Computed values

| compound | system | theory | result |
|---|---|---|---|
| gaseous WCl5(NiPr2) | name: pentachloro(diisopropylamido)tungsten | ωB97M-V without VV10//ωB97X-D3(BJ) | dipole moment 6.49 D |
| gaseous ScBrCl2 | - | ωB97X-D3(BJ) | dipole moment 0.04 D |
| gaseous Hf(C17H29)(C7H7) (C17H29 has SMILES CC(C)(C)c1cc(C(C)(C)C)[c-](C(C)(C)C)c1, C7H7 has SMILES C1=CC=C[CH-]C=C1) | from the crystal with space group P21/c, 4 formula units per primitive cell, hypothetical packing copied from the Zr analogue | rev-vdW-DF2 | dipole moment 2.82 D; mean Hf-C bond length 2.382 Å |
| gaseous RhH2(PH2)(CO)3 | - | ωB97X-D3(BJ) | dipole moment 2.50 D |
| gaseous Mg(NEtMe)2 | name: bis(ethylmethylamido)magnesium | ωB97M-V without VV10//ωB97X-D3(BJ) | dipole moment 0.01 D |
| gaseous Ta(C8H16N2)(C5Me5)(NHtBu) (C8H16N2 has SMILES C=C([N-]C(C)C)[N-]C(C)C) | from the crystal with space group P21/c, 4 formula units per primitive cell | rev-vdW-DF2 | dipole moment 3.58 D; mean Ta-N bond length 2.035 Å; mean Ta-C bond length 2.438 Å |
| gaseous Sn(OH)4 | - | ωB97X-D3(BJ) | dipole moment 0.02 D |
| gaseous GeH2F2 | - | ωB97X-D3(BJ) | dipole moment 2.64 D |
| gaseous Ru(SiHCl2)Cl3 | - | ωB97X-D3(BJ) | dipole moment 0.97 D |
| gaseous SnBrCl3 | - | ωB97X-D3(BJ) | dipole moment 0.54 D |
| gaseous W(NH2)3Cl3 | - | ωB97X-D3(BJ) | dipole moment 7.90 D |
| gaseous Ru(NHSi(OSiH3)3)Cp(CO)2 | - | ωB97X-D3(BJ) | dipole moment 4.63 D |
| gaseous Ti(C2H5)2Cl2 | - | ωB97X-D3(BJ) | dipole moment 2.42 D |
| gaseous SiH2ISiCl3 | - | ωB97X-D3(BJ) | dipole moment 1.24 D |
| gaseous WBr2F3 | - | ωB97X-D3(BJ) | dipole moment 0.47 D |
| gaseous Hf(CH3O)(OH)3 | - | ωB97X-D3(BJ) | dipole moment 0.15 D |